## CaScS2 (P4/mmm)
r²SCAN results
calculated bandgap energy: 0.0 eV

## Ti4NiAg (Cmmm), at the lattice parameters of Ti4PdAg
HISS+SOC results
calculated bandgap energy: 0.0 eV

## Pb4SnTe5 (R-3m)
GGA-PBEsol results
calculated bandgap energy: 0.5 eV
expt.: Pb0.8Sn0.2Te (alloy, Fm-3m): band gap 0.21 eV (300 K, p-type, electrolyte contact, near-surface region, capacitance-voltage extrapolation)

## BeLi2SiTe4 (I-4)
revPBE0 results
calculated bandgap energy: 2.9 eV